In4PAs2Sb (No. 25) by DFT (PBEsol) => volume 28.9 Å³ per atom